Within DFT-HSE06, Ga on Hf's site next to Y on Zr's site in HfZrO4 (Pc) (polar orthorhombic phase, Hf and Zr in alternate (001) planes, charge -1, spin 1/2, about C1 symmetry, nucleus: O with 2 Hf at 2.03 to 2.23 Å and 1 Zr at 2.18 Å, 2.51 Å from the atom with the most spin) (remark: this charge is never the stable one) is found to have a ¹⁷O isotropic hyperfine coupling constant of -21.4 MHz, an electron–nuclear dipolar coupling constant T for ¹⁷O (A∥ = A_iso + 2T) of -18.9 MHz, a site spin magnetisation (Voronoi-cell integration) of 0.109 electrons, an atomic s spin population ρs (PAW sphere) of 0.003 electrons and a PAW-sphere p spin population of the atom of 0.098 electrons.

A Na-for-Ga substitution in ZB gallium(III) arsenide (spin-polarized, total moment 0 μB at charge state 0 and 1 μB at charge state -1) was studied in DFT-HSE06 (remark: the spin is unsure; may be a broken-symmetry spin state), where its mass-weighted atomic displacement between the relaxed 0 and -1 charge states equals 5.01 amu^½ Å and its max. atomic displacement, 0/-1 equals 0.43 Å.

Within harmonic transition-state theory on r²SCAN+rVV10//rev-vdW-DF2, the decomposition of CH₃CH(CH₃)OH* into CH₃CH(CH₃)O* and H* over Rh(111) with MeCp preadsorbed at 1.9 × 10¹⁴ cm⁻² (surface cell area 1.57 nm²) (remark: the same calculation in rev-vdW-DF2 missed its lab check on clean surfaces' barriers; any barrier to entering the layer is left out; the slab's lower magnetic state isn't used; may be too fast, as any rise to the separated fragments isn't counted) is found to have a log₁₀ of the reaction probability per gas-surface collision at 300 °C, without blocking by the layer of -0.8.

Within DFT-r2SCAN, F migration by the interstitial mechanism in V2N (P-31m) (at the highest saddle for diffusion in three dimensions, F next to 5 V and 3 N) is found to have a lower F vibrational frequency ħω normal to the jump path in a rigid host lattice of 73 meV and an upper local-mode energy ħω_⊥ of fluorine transverse to the path (frozen host) of 81 meV.

polar orthorhombic (Pca21) ZrO2 with Zn on 3.12% of the cation sites and compensating vacancies on 1.56% of the O sites ((111) film at +2% biaxial strain, one quasi-random Zr31ZnO63 cell, uniform polarization reversal through the tetragonal structure) was studied in DFT-PBEsol (remark: the same calculation in r2SCAN+rVV10 missed its lab check; real films switch at far lower fields), where its forward intrinsic coercive field (maximum-slope estimate from the switching path) equals 5.5 MV/cm and its ideal coercive field from the steepest point of the switching energy profile, backward equals 5.7 MV/cm.

Within transition-state theory on rev-vdW-DF2//r²SCAN+rVV10, the reaction O-La(iPrCp)2* + H2O + H2O → O-La(iPrCp)(OH)* + iPrCpH + H2O (co-reactant's ligand exchange; following O-H* + La(iPrCp)3 → O-La(iPrCp)2* + iPrCpH; the grafted La is bonded to two O and two OH of the surface) on α-cristobalite SiO2(101) with 4.9 single silanols per nm² (1.63 nm² cell) (remark: r2SCAN+rVV10 missed its lab check on barriers; a higher saddle may lie on the way; the products lie above the transition state) is found to have a log10 surface reaction rate constant (s⁻¹, from the adsorbed state, 100 °C) of -3.2, a log10 surface reaction rate constant (s⁻¹, from the adsorbed state, 200 °C) of 0.3, a log10 surface reaction rate constant (s⁻¹, from the adsorbed state, 300 °C) of 2.5 and a log10 surface reaction rate constant (s⁻¹, from the adsorbed state, 400 °C) of 4.1.

The band of the symmetric Ru-C stretch of CH bonded to two C and Ru (one mode per cell) at the reacting site after the step RuCp2 → Ru(C5H5)* + C5H5* on clean Cu(111) (cell area 0.9 nm²) was studied in rev-vdW-DF2 (remark: such values missed their lab check in r2SCAN+rVV10; the product may have lower forms), where its harmonic normal-mode frequency equals 372 cm⁻¹.

An O vacancy in IGZO (P2/m) (Ga and Zn ordered in rows, charge +1, spin 1/2, on the O site with 3 In and 1 Zn at a mean 2.12 Å, about Cs symmetry, nucleus: In with 6 O at 2.15 to 2.21 Å, 5.81 Å from the atom with the most spin) was studied in PBEsol on HSE06 geometries (remark: this charge is never the stable one), where its e²Qq/h of ¹¹⁵In equals 148 MHz and its site spin magnetisation (Voronoi-cell integration) equals 0.003 electrons.

An O atom (bonded to 2 In and 1 Ga; to 3 In and 1 Ga without the defect; 3.09 Å from the defect) at an O vacancy with one H 3.9 Å away (charge -1; as H on metal; the missing O was bonded to 1 In and 2 Ga; the metals nearest to the vacant site are In at 1.4 Å, Ga at 1.7 Å, Zn at 2.2 Å, Ga at 2.8 Å and Zn at 3.6 Å) in amorphous In-Ga-Zn oxide (In:Ga:Zn = 1:2:1) was studied in LAK on r²SCAN geometries (remark: such values missed their lab check; a learned potential made the glass; metals trap two of the electrons, and in HSE06 such forms are almost never as stable as charge +1), where its C_Q (e²qQ/h) of ¹⁷O equals 3.27 MHz.

Within rev-vdW-DF2, the reaction Ru(cymene)(tmm)* → Ru(cyclo[C(CH(CH3)2)CHCHC(CH2)CHCH])(tmm)* + H* on Ru(0001) precovered with 1.9 tmm per nm² (1.59 nm² cell, cymene: p-cymene, tmm: trimethylenemethane) (remark: the barrier may be too high, as the path starts above the reactants' lowest state) is found to have a breaking C-H bond distance at the TS of 1.44 Å, a magnitude of the TS imaginary frequency with the slab atoms held fixed of 868 cm⁻¹, a net Bader charge on the adsorbate in the activated complex of -0.26 e and a zero-point energy correction to the forward activation energy of -0.22 eV.

Within DFT-HSE06, H interstitial in an amorphous In-Ga mixed oxide (In:Ga = 3:1 by moles of metal) (mean over 20 sites with 2 In in the first shell, EF at the CBM, with respect to ½H₂) (remark: a learned potential made the glass; not checked against measurements; some of its traps are shallow in r2SCAN, and may ionise in a larger cell) is found to have a formation energy in charge state -1 (hydride configurations only for charge -1) of 1.51 eV.

Within r²SCAN+rVV10, As-doped layered hexagonal Al₀.₆₇Sc₀.₃₃N, held flat, with As on 8.33% of anion sites (0 GPa, Al₃₂Sc₁₆N₄₄As₄ quasirandom supercell, single configuration) (remark: not checked against measurements) is found to have a ΔE vs. wurtzite (B4) of 207.6 meV per formula unit.

Within DFT-r2SCAN, wurtzite GaN with Li on 16.7% of the cation sites and Ta on 16.7% of the cation sites (stress-free, one quasi-random Ga32Li8Ta8N48 cell) (remark: the same calculation in r2SCAN+rVV10 missed its lab check) is found to have a high-frequency dielectric constant perpendicular to the c axis of 6.18 and an optical dielectric constant along the c-axis of 6.56.

The reaction O(surface) + 2 HBr(g) → 2 Br(surface) + H2O(g) on initially bare bixbyite Y2O3(111), after replacing 3.1 O per nm² by 2 Br each (1.94 nm² cell) was studied in RPBE//r²SCAN+rVV10 (remark: not checked against measurements; a rebuilt layer, which a real surface needn't reach), where its coverage-averaged reaction energy, 0 → this coverage equals -2.10 eV and its mean differential reaction energy over the coverage step from 1.5 per nm² to this coverage equals -1.36 eV.

Within HISS, Si on Hf's site near the interface of monoclinic HfO2(001) on amorphous SiO2 (0.4 Å into the monoclinic HfO2 from interface 2, at a site bonded to 7 O) (remark: one site in one model; includes a wider rearrangement of the stack; the same calculation in HSE06 missed its lab check) is found to have an effective electron correlation energy, U_eff, of the defect in charge state 0 of 4.63 eV.

Within HSE06-D3(BJ)//r²SCAN+rVV10, the reaction O-H* + HfI4 → O-HfI3* + HI (first ligand exchange) on monoclinic HfO₂(-111) with hydroxyl coverages of 2.3 OH/nm² (terminal) and 2.3 OH/nm² (bridging) (1.31 nm² surface cell) (remark: r2SCAN+rVV10 missed its lab check on barriers; a higher saddle may lie on the way; a lower path may exist; other bonds change too; the path ends above the lowest product, and the step's own rise may be far lower) is found to have an overall kinetic barrier for reaction and desorption (largest cumulative climb between any state and a later one) of 1.63 eV.